DFT results

Task: estimate the r²SCAN+rVV10 result for Bi2O2Te(101) [I4/mmm] with a PdHg(110) [P4/mmm] overlayer (remark: this method failed a lab check: work of separation).
Answer: work of separation per unit area 0.85 J m⁻²

Q: What does r²SCAN+rVV10 give for Cmcm SnSe(010) on Pnma MgB4(001)?
A: The work of separation per unit area is 1.10 J m⁻², the shortest nearest-neighbour distance across the interface is 2.36 Å and the interface dipole (ID) is 0.22 eV.